compound & system & theory & remark & core-level O 1s binding-energy shift (relative to its element's mean in the defect-free film) [eV] \\
\hline
amorphous InGaZnO_x (In/Ga/Zn molar ratio 2/1/3) & O atom (neighbours Zn at 1.94 Å (which has 4 O), Zn at 2.00 Å (4 O), In at 2.14 Å (5 O), Zn at 2.18 Å (4 O); 2.32 Å from the defect) at an O vacancy holding two H (charge 0; as two H on metals; the missing O was bonded to 3 In and 1 Zn; nearest metals In at 2.0 Å, Zn at 2.3 Å, In at 2.5 Å, In at 2.5 Å and Zn at 2.6 Å) & LAK ΔSCF on r2SCAN geometries & not checked against measurements; a learned potential made the glass & -0.44 \\